Compound; Space group; System; experiment; Functional; Remark; Result
GaInS3; R3c; -; -; LDA; -; formation energy from the elements -0.66 eV per atom
Al2TaTi; Pmmm; Mo-for-Ta substitution, on 1 of 8 sublattice sites; -; GGA-PBE; -; DOS within ~0.4 eV of EF 0.634 states/eV per atom
(1 1 0) ordered Hf0.5Ti0.5Si2 surface; F222; thickness t = 8.4 Å; -; r²SCAN; -; DOS within ~0.2 eV of EF 0.522 states/eV per atom
(1 1 0) InSb-I surface; -; thickness t = 11.5 Å; electron affinity = 4.59 eV (single crystal, (110) face, photoelectric threshold minus gap); WC; -; electron affinity (EA) 3.83 eV
L12 Cu3Au; -; -; -; LDA; doubtful; ⟨vF⟩ 8.708 10⁵ m/s
FeSi-type BeAu; -; Ga-for-Au substitution, on 1 of 16 sublattice sites; -; r²SCAN; -; DOS within ~0.4 eV of EF 0.128 states/eV per atom
C49 HfGe2; -; -; -; r²SCAN; -; DOS within ~0.2 eV of EF 0.245 states/eV per atom
magnesite (MgCO3); R-3c; -; a = 4.633, c = 15.016 Å (magnesite); r²SCAN; -; "lattice constant a 4.634 Å; lattice parameter c 14.89 Å"
PdIr3Co12; P-6m2; -; -; r²SCAN; doubtful: it includes the strain energy of another functional's geometry; formation energy from the elements 0.07 eV per atom
(1 1 0) zinc-blende Si0.5Ge0.5 surface; -; H-terminated 5.9 Å slab; -; HSE06@PBE; -; ionisation energy 5.04 eV
(0 1 0) 2-MnP4 surface; -; thickness t = 21.4 Å; -; MACE-MPA-0 (machine-learned potential); -; surface energy per unit area 0.76 J m⁻²
Si7C; R3; -; -; GFN1-xTB (tight binding); -; mean atomic volume 17.3 Å^3/atom